DFT results

compound  space group  functional  electron density-of-states effective mass [m₀]  effective conduction band density of states (300 K) [per cm³]  ΔE to next CB [eV]  effective mass of a hole (m*h) [m₀]  density-of-states mass md* for holes [m₀]  valence band effective density of states Nv at room temperature [per cm³]
triclinic C₃H₄KN₉O₃  P1̄, triclinic  r2SCAN+rVV10  20  2.2e+21  0.00  34  13  1.2e+21
Sr2BiH  P4/nmm  r2SCAN+rVV10  0.81  1.8e+19  0.00  0.65  2.3  8.8e+19
CsRbKH3  P21/m  r2SCAN+rVV10  0.59  1.1e+19  0.08  1.7  2.3  8.8e+19
triclinic C₁₃H₁₈ClNO₂S  P1̄, triclinic  r2SCAN+rVV10  9.5  7.4e+20  0.02  12  9.1  6.9e+20